α-cristobalite SiO2(101) with 4.9 single silanols per nm², band of the symmetric C-H stretch of CH3 bonded to C (mixed with the symmetric C-H stretch of CH2 bonded to C and N; 2 modes per cell) at the reacting site after the step O-H* + SiMe3(NEt2) → O-SiMe2(NEt2)* + CH4, 1.6 nm² cell by r2SCAN+rVV10 (remark: the product may have lower forms) → average bond length for the stretching mode 1.093 Å, Cartesian IFC between the bonded atoms in the bond direction 29.9 eV/Å², contribution of the assigned motion to the band 68 %
Si(100)-(2×1) with 0.5 ML NH2 and 0.5 ML H (one of each on every dimer, NH2 all on one side of the row), band of the Si-N stretch of NH bonded to Hf and Si (one mode per cell) at the reacting site after the step N-H* + Hf(NEtMe)4 → N-Hf(NEtMe)3* + HNEtMe, 1.2 nm² surface cell by rev-vdW-DF2 (remark: the product may have lower forms) → average bond length for the stretching mode 1.735 Å
Ru(0001) surface with a (2×2) overlayer of O in hcp hollows at 0.25 ML coverage, band of the antisymmetric C-H stretch of CH3 bonded to N (the higher in wavenumber of 2 such; one mode per cell) at the reacting site after the step SiMe3(NMe2) → SiMe3* + NMe2*, 1.0 nm² surface cell by PBEsol (remark: the product may have lower forms) → average bond length for the stretching mode 1.104 Å
NH2/NH-terminated β-Si3N4(0001) (6.0 NH2 nm⁻², 6.0 NH nm⁻²), band of the antisymmetric N-H stretch of weakly hydrogen-bonded NH2 bonded to Si (2 modes per cell) at the reacting site after the step N-H* + SiPh(OMe)3 → N-SiPh(OMe)2* + MeOH, 1.5 nm² surface cell by r2SCAN+rVV10 (remark: the product may have lower forms) → average bond length for the stretching mode 1.012 Å, Cartesian IFC between the bonded atoms in the bond direction 41.7 eV/Å², hydrogen-bond length from H to N or O 2.34 Å
OH-terminated monoclinic HfO2(001) (7.6 bridging OH nm⁻²), band of the O-H stretch of hydrogen-bonded OH bonded to two Hf (the higher in wavenumber of 2 such; one mode per cell) at the reacting site before the step O-H* + O-HfCl3* → (O)2HfCl2* + HCl (earlier: HfCl4 binds at O-H and loses Cl as HCl; one surface proton had also moved), 1.1 nm² surface cell by r2SCAN+rVV10 → average bond length for the stretching mode 0.975 Å, Cartesian IFC between the bonded atoms in the bond direction 43.1 eV/Å², H···O hydrogen bond distance 2.10 Å